Computed values

When La<sub>6</sub>Ti<sub>2</sub>O<sub>5</sub>S<sub>8</sub> (P2<sub>1</sub>/m) is calculated with r2SCAN, the electron effective mass along b is 1.3 m₀ and the a-axis electron effective mass is 7.0 m₀.
When Au<sub>5</sub>Sn (P-1) is calculated with r2SCAN, the DOS at the Fermi level is 0.32 per eV per atom.
When C6H12N2O7P2 (P-1) is calculated with r²SCAN+rVV10, the incompressibility is 29 GPa.
When YPSe3S (P-1) is calculated with r²SCAN+rVV10, the E above hull is 11 meV per atom, the crystal binding energy relative to isolated atoms is 4.22 eV per atom and the crystallographic density D<sub>x</sub> is 4.13 g/cc.
When CuBeAsO<sub>4</sub> (I-4) is calculated with r2SCAN, the number of electrons in occupied 2p states per O atom is 4.8 and the O 2p-band center vs. VBM (occupied states) is -5.93 eV.
We ran r2SCAN on Ti3Ni12Si (P4/mmm) and found that its σ<sub>abs</sub>/V for a small spherical nanoparticle in water at λ = 400–700 nm is 8.8 μm²/μm³ and its σ<sub>abs</sub>/V for a small spherical nanoparticle in water at λ = 700–1350 nm is 2.1 μm²/μm³.
We ran r2SCAN on Cu<sub>5</sub>Au<sub>2</sub> (C2/m) and found that its σ<sub>abs</sub>/V for a small spherical nanoparticle in water at λ = 400–700 nm is 28 μm²/μm³ and its σ<sub>abs</sub>/V for a small spherical nanoparticle in water at λ = 700–1350 nm is 1.8 μm²/μm³.
We ran r2SCAN on Li<sub>2</sub>AlF<sub>6</sub> (P4<sub>2</sub>/mnm) and found that its formation energy from the elements is -3.06 eV per atom.
When C<sub>22</sub>H<sub>28</sub>Cd<sub>2</sub>Cl<sub>2</sub>N<sub>4</sub>O<sub>6</sub> (P-1) is calculated with r²SCAN+rVV10, the Bader partial charge averaged over N sites is -1.34 e, the Bader partial charge averaged over H sites is 0.13 e, the Bader partial charge averaged over Cd sites is 1.30 e, the Bader partial charge averaged over C sites is 0.36 e, the Bader partial charge averaged over O sites is -1.24 e and the Bader partial charge averaged over Cl sites is -0.67 e.
When Ca<sub>8</sub>Au<sub>2</sub>Zn (Cm) is calculated with r2SCAN, the ρλ along the worst axis is 39.9 ×10⁻¹⁶ Ω m².
We ran r2SCAN on In<sub>8</sub>GaSn<sub>2</sub> (Immm) and found that its ε<sub>2</sub>^inter(0.5 eV) is 230, its ε<sub>2</sub>^inter(0.75 eV) is 136, its ε<sub>2</sub>^inter(1 eV) is 87, its ε<sub>2</sub>^inter(1.25 eV) is 59, its ε<sub>2</sub>^inter(1.5 eV) is 41 and its ε<sub>2</sub>^inter(2 eV) is 21.
We ran r²SCAN+rVV10 on C12H30Cl3CoN6 (R-3) and found that its V<sub>zz</sub> at the N nucleus is -4.67 ×10²¹ V/m², its quadrupole asymmetry parameter for nitrogen is 0.54, its magnitude of e²qQ/h at the N site is 2.31 MHz, its highest-frequency N NQR line is 2.05 MHz, its V<sub>zz</sub> at the Co nucleus is -2.28 ×10²¹ V/m² and its quadrupole asymmetry parameter for cobalt is 0.00.
When YTi<sub>2</sub> (Cmcm) is calculated with r2SCAN, the single-crystal elastic constant C44 is 27.6 GPa, the single-crystal elastic constant C55 is 42.2 GPa and the single-crystal elastic constant C66 is 38.3 GPa.
When Pd(NH<sub>3</sub>)<sub>2</sub>(NO<sub>2</sub>)<sub>2</sub> (P-1) is calculated with r²SCAN+rVV10 shifted to the HSE06 gap, the zero-frequency electronic refractive index is 1.81, the ion-clamped dielectric constant is 3.29, the index of refraction n for 589 nm light is 1.86, the optical birefringence (λ → ∞) is 0.350, the Δn at 589 nm is 0.398 and the V<sub>d</sub> is 21.
We ran r²SCAN+U on ordered Sr<sub>0.5</sub>Ca<sub>0.5</sub>MnO<sub>3</sub> (I-42m) and found that its calculated E<sub>g</sub> (direct) is 1.08 eV.
When Ni<sub>3</sub>Pt<sub>4</sub>Zn<sub>2</sub> (C2/m) is calculated with r2SCAN, the formation energy from the elements is -0.30 eV per atom.
We ran r2SCAN on Y<sub>3</sub>Mg<sub>3</sub>IrZn<sub>2</sub> (P-62m) and found that its ρλ along the worst axis is 19.2 ×10⁻¹⁶ Ω m².
When La3PdIn12 (P4/mmm) is calculated with r2SCAN, the number of electrons in occupied 5d states per La atom is 2.5, the normalized first moment of the occupied La 5d projected density of states about E<sub>F</sub> is -2.10 eV, the number of electrons in occupied 4f states per La atom is 0.1, the normalized first moment of the occupied La 4f projected density of states about E<sub>F</sub> is -1.11 eV, the number of electrons in occupied 4d states per Pd atom is 9.4 and the normalized first moment of the occupied Pd 4d projected density of states about E<sub>F</sub> is -2.86 eV.
We ran r²SCAN with spin–orbit coupling on Cs<sub>2</sub>CaCdBr<sub>6</sub> (P-3m1) and found that its r2SCAN-calculated gap including spin-orbit effects is 3.71 eV.
When Ti4Sn2C (I4/mmm) is calculated with r2SCAN, the ρλ along the worst axis is 60.9 ×10⁻¹⁶ Ω m².
When Au6Zn2In (C2/m) is calculated with r2SCAN, the Au 5d projected DOS at the Fermi level (states/eV per Au atom) is 0.071, the Zn 3d projected DOS at the Fermi level (states/eV per Zn atom) is 0.007, the In 5s projected DOS at the Fermi level (states/eV per In atom) is 0.12 and the In 5p projected DOS at the Fermi level (states/eV per In atom) is 0.45.
When Ba<sub>6</sub>Sr<sub>2</sub>Ir (Immm) is calculated with r2SCAN, the first-neighbor distance r(Ba–Ir) is 3.04 Å and the first-neighbor distance r(Ba–Sr) is 4.49 Å.
When BiPdSbO<sub>6</sub> (P-31c) is calculated with r2SCAN, the incompressibility is 151 GPa.
We ran r2SCAN on Ta<sub>4</sub>FeC<sub>2</sub> (Cmcm) and found that its mean atoms-in-molecules (AIM) basin volume for Ta is 13.5 Å³, its mean atoms-in-molecules (AIM) basin volume for Fe is 16.0 Å³ and its mean atoms-in-molecules (AIM) basin volume for C is 11.5 Å³.
We ran r2SCAN on Ca<sub>2</sub>Ir<sub>3</sub>PdSn<sub>4</sub> (P-4m2) and found that its ω<sub>p</sub> is 3.66 eV, its Fermi velocity v<sub>F</sub> (rms) is 3.99 ×10⁵ m/s, its ρλ is 15.9 ×10⁻¹⁶ Ω m², its ω<sub>p</sub>,min is 2.30 eV, its highest plasma frequency ω<sub>p</sub> in any direction is 4.18 eV and its figure of merit ρλ along the optimal transport axis is 12.5 ×10⁻¹⁶ Ω m².
When Li2Ag3PuO6 (C2/m) is calculated with r2SCAN, the valence-band effective DOS at 300 K is 2.8e+20 per cm³, the energy offset ΔE to the next same-spin valence band is 0.00 eV and the depth of the opposite-spin valence-band top below the VBM is 0.04 eV.
When Ba<sub>3</sub>Au (P4/mmm) is calculated with r2SCAN, the ε<sub>2</sub>^inter(3 eV) is 3.7 and the ε<sub>2</sub>^inter(5 eV) is 3.4.
We ran r2SCAN on Ti<sub>2</sub>VRh (P4/mmm) and found that its DOS at the Fermi level is 0.78 per eV per atom.
We ran r2SCAN on Ca<sub>2</sub>Zn<sub>3</sub>GaGe<sub>4</sub> (P-4m2) and found that its first-neighbor distance r(Zn–Ge) is 2.42 Å, its first-neighbor distance r(Ga–Ge) is 2.59 Å and its first-neighbor distance r(Ca–Zn) is 3.29 Å.
We ran r2SCAN on Ba<sub>2</sub>CoIrGa<sub>6</sub> (R-3m) and found that its V/N is 21.4 Å3/atom.
When RbK₂MgBr₅ (Immm, #71) is calculated with HSE06, the calculated energy gap is 5.01 eV.
When MgZr<sub>2</sub>Zn<sub>6</sub> (P6/mmm) is calculated with r2SCAN, the reflectance at a wavelength of 450 nm is 53 %, the reflectance at a wavelength of 550 nm is 53 %, the reflectance at a wavelength of 633 nm is 55 % and the reflectance at a wavelength of 650 nm is 56 %.